Compound & System & Functional & Remark & Result \\
\hline
aqueous cleavage of the Si-O bond of SiF-O at a corner of the prism Si6O9, on the edge between its two triangles, whose other corners bear H (a cluster model of SiO2) by HF with H3O⁺ & 3 additional explicit water molecules, 1 M preassociated etchant, associative pathway & ωB97M-V/C-PCM//B3LYP-D4 & this method missed its lab check; the change with temperature is unreliable & log10 of the pseudo-first-order Eyring rate constant per bond in s⁻¹ at 80 °C and 1 mol/L preassociated etchant 0.5 \\
hafnium oxide (HfO2) & recoil event initiated on the oxygen sublattice, 192-atom baddeleyite supercell (monoclinic, a < b < c, β = 99°) at 0 K, recoiling atom bonded to 4 Hf, launched along [1 0.58 -0.25] 31° away from a bonded-neighbour direction, passing the O atom 2.8 Å ahead at 1.0 Å, one trajectory, recoil energy 35.7 eV & r2SCAN molecular dynamics & - & PKA displacement at t = 313.05 fs 2.64 angstrom; PKA displacement at t = 470.54 fs 3.32 angstrom \\
bimolecular gas-phase exchange MoO(CH3)Cl3 + Al(CH3)3 → MoO(CH3)2Cl2 + Al(CH3)2Cl & - & ωB97M-V//ωB97X-D3(BJ) & not checked against measurements & 298 K reaction enthalpy -79.7 kJ mol⁻¹; free enthalpy of reaction Δ_rG at 100 °C and 1 bar -81.3 kJ mol⁻¹; free enthalpy of reaction Δ_rG at 200 °C and 1 bar -81.9 kJ mol⁻¹; free enthalpy of reaction Δ_rG at 300 °C and 1 bar -82.5 kJ mol⁻¹; free enthalpy of reaction Δ_rG at 400 °C and 1 bar -83.1 kJ mol⁻¹ \\
h-boron nitride & vacancy-oxygen pair (V_B–O_N), at the measured lattice, charge 0, spin 1, about C2v symmetry, nucleus: O with 2 B at 1.38 Å, part of the defect, 2.76 Å from the atom with the most spin & r2SCAN on HSE06 geometries & - & quadrupolar coupling constant χ of oxygen-17 -4.93 MHz; net spin within the atom's Voronoi cell 0.049 electrons \\